Simulation summary

According to r²SCAN, O₆TeW (Cmmm, no. 65) (biaxial ε∥ = -0.8%, (100) plane) has a calculated VBM–CBM gap of 1.82 eV.
At the HSE06 level, Br₄Rb₂S (I4/mmm, no. 139) (remark: doubtful: two programs disagree under PBEsol) shows a direction-averaged hole mass mh (harmonic mean) of 6.920 m_e.